- NbTaO$_{5}$ in P2/m, -0.5% (100) biaxial strain: SevenNet-0 (machine-learned potential) energy relative to the unstrained cell 0.551 meV/atom, mean in-plane stress, positive in tension -1.388 GPa
- WMoSSe3, sheet: DFT (r2SCAN) (remark: doubtful) ionization potential 5.36 eV
- BiGaAg$_{6}$ in Pmm2: DFT (PBE) volume 19.8 Å³ per atom
- NiIr$_{3}$Si$_{4}$ in Pm: WC density of states within about 0.2 eV of the Fermi level 0.247 states/eV per atom